Computed values

DFT-r2SCAN run on ScGd3O6 (#148) finished: net magnetic moment = 0.0 μB per atom
r2SCAN+rVV10 run on InCu2BSe4 (#82) finished: volume = 20 Å³ per atom
r2SCAN+rVV10 run on Hf2N2S (Immm), (001) surface finished: surface energy = 1.2 J/m²
DFT-HSE06 run on rhombohedral germanium(II) selenide finished: theoretical band gap = 0.6 eV [expt.: GeSe (Pnma): band gap = 1.08 eV (indirect)]
perturbation theory (r2SCAN) run on Cd2SiS4 (I-4), temperature: 600, bands: hse06, carriers: electrons, doping: 19 finished: electronic permittivity, as AMSET was given it = 5.2
harmonic phonons in HSE06 (as a correction to r2SCAN's) run on Ta2Sr4O9 (#165) finished: root-mean-square displacement of O along one axis at 298 K by HSE06 = 0.099 Å, mean frequency of O's phonons by HSE06 = 418 cm⁻¹
DD-RSH-CAM with spin-orbit coupling run on TiPb3O5 (#25) finished: theoretical excess of the least direct gap over the band gap by DD-RSH-CAM = 0.62 eV
anisotropic Eliashberg theory in PBEsol run on TaZrC2 (#166) finished: superconducting temperature by anisotropic Eliashberg theory = 2.6 K
r2SCAN+U run on VMnAgO4 (#62) finished: theoretical least direct gap = 2.37 eV, theoretical band gap with spin-orbit coupling = 2.19 eV
r2SCANh run on chalcopyrite cadmium silicon diarsenide finished: formation energy = -0.2 eV per atom [expt.: formation enthalpy = -74.5 kJ/mol]
DFT-r2SCAN run on Be4TcNb (#216) finished: bulk modulus = 197 GPa
DFT-r2SCAN run on Sn5Ni3Y2 (#36) finished: volume = 20 Å³ per atom
DFT-r2SCAN run on hexagonal dinickel silicide, (10-13)-oriented surface, non-spin-polarized finished: work function = 4.8 eV [expt.: Ni2Si (Pnma): work function = 4.79 eV (polycrystal)]
Boltzmann equation in r2SCAN+rVV10 run on SbSe2 (#36) finished: mean width of the phonons, as a share of their frequency, at 300 K by the Boltzmann equation in r2SCAN = 8.00 %
AMSET without the carriers' screening of phonons (r2SCAN's bands fitted to HSE06's, with spin-orbit coupling) run on Cu2MgSnS4 (copper magnesium tin sulfide) (#111) finished: mobility of electrons at 600 K by AMSET = 117 cm²/(V s), peak power factor with electrons at 600 K by AMSET = 13.9 μW/(cm K²), Seebeck coefficient with 10¹⁹ electrons per cm³ at 600 K by AMSET = -271 μV/K, peak figure of merit with electrons at 600 K for an assumed lattice = 0.56, mobility of electrons at 600 K by AMSET along the second-best axis = 117 cm²/(V s), rate at which polar phonons scatter electrons in the pure crystal at 600 K = 46.0 per ps
DFT-HSE06 run on Mg3Mn5O4(BO3)4 (P1) finished: theoretical band gap = 1.9 eV
r2SCAN+rVV10 run on Cd2HgMgS4 (#31) finished: net magnetic moment = 0.0 μB per atom
r2SCAN+rVV10 run on OsW5Ta6 (#71) finished: volume = 16 Å³ per atom
DFT-r2SCAN run on Hf6ON (#148) finished: free path beyond which half of the heat is carried at 300 K by the Boltzmann equation in r2SCAN = 41.3 nm, share of the heat-carrying phonons' scattering that is by four-phonon collisions at 300 K by the Boltzmann equation in r2SCAN = 7.0 %
phonons at Γ and the response to a field (r2SCAN+rVV10) run on Ag4BaSe3 (#63), temperature: 600, carriers: holes, doping: 19 finished: polar phonon's effective energy = 12 meV
DFT-r2SCAN run on LiKS (#129) finished: shear modulus = 19 GPa, Young's modulus = 47 GPa
DFT-HSE06 run on Te3Se (#12) finished: net magnetic moment = 0.0 μB per atom
DFT-r2SCAN run on YCu4Si2 (P42/mnm), spin-orbit: if heavy finished: phonon-limited resistivity at 300 K along the best direction = 12.67 μΩ cm, ratio of the highest to the lowest resistivity by direction = 2.04, phonon-limited resistivity at 77 K by Ziman's formula in r2SCAN, with any correction for spin-orbit coupling = 2.56 μΩ cm, rise of the phonon-limited resistivity with temperature at 300 K in r2SCAN, with any correction for spin-orbit coupling = 0.380 % per K, Drude lifetime of the electrons at 300 K in r2SCAN, with any correction for spin-orbit coupling = 15.0 fs, plasma energy in r2SCAN, with any correction for spin-orbit coupling = 4.12 eV
isotropic Eliashberg theory in r2SCAN run on Ni3Sn-type lanthanum trialuminide finished: superconducting temperature by isotropic Eliashberg theory in r2SCAN, with any correction for spin-orbit coupling = 0.0 K